Computed values

a free-standing (001) film of 6 cation layers cut from monoclinic (P21/c) Hf0.5Zr0.5O2, Hf and Zr in alternate planes, 2×1 cell, bare, doped with 2 Sm for Hf and 1 O vacancy per 53 Å² cell, dopants in the middle layers; PBEsol on r²SCAN+rVV10 geometries (remark: not checked against measurements; includes a rearrangement of a face); Sm substitution energy, bixbyite-structure Sm$_{2}$O$_{3}$ consumed and monoclinic HfO$_{2}$ produced 0.465 eV per Sm